First-principles data

Calculations on Zr2CSb (P63/mmc) with TM yield a volume of 17.6 Å³/atom.

With r2SCAN+D3(BJ)-ATM, we obtain for Ag3In2GaTe6 (C2) an E_f of -0.32 eV/atom.

Calculations on HfTe3 (hafnium tritelluride) (P21/m) with BEEF-vdW yield an E_f of -0.58 eV/atom.

With PBE0-1/3, we obtain for Mg2NiO3 (Immm) (uniaxial strain ε = -1.5% along [100]) a volume of 9.0 Å³/atom.

With WC, we obtain for MgSn2S3 (P-3m1) (remark: doubtful: it includes the strain energy of another functional's geometry) an E_f of -0.76 eV/atom.

With HSE06, we obtain for Nb4B2SnGe (P-6m2) an E_f of -0.59 eV/atom.

Calculations on CaIn4Sb2 (R-3m) with PET-OMAD-S (machine-learned potential) yield an E_f of -0.18 eV/atom.

Calculations on PtCd2In (P4/mmm) with LDA yield a density of states within about 0.2 eV of the Fermi energy of 0.311 states/eV per atom and an average v_F of 10.61 10⁵ m/s.

With SCAN+rVV10, we obtain for PbTiO3 (Imma) an E_f of -2.52 eV/atom. Experiment gives PbTiO3 (macedonite, P4mm) a formation enthalpy of -1198.7 kJ/mol, or -2.4847 eV/atom (298.15 K).

Calculations on TiZn2Si (P4/mmm) (+2% (001) biaxial strain) with HSEsol yield a volume of 14.2 Å³/atom.

Calculations on CaMg3La2 (P4/mmm) with optPBE-vdW yield a product of resistivity and electron mean free path along the c direction of 24.37 10⁻¹⁶ Ω m².

Calculations on HgO (P3221) (+3% biaxial strain in the (11-20) plane) with r2SCAN+D3(BJ) yield a min. optical phonon freq. at Γ (imag. as negative) of 35.10 cm⁻¹.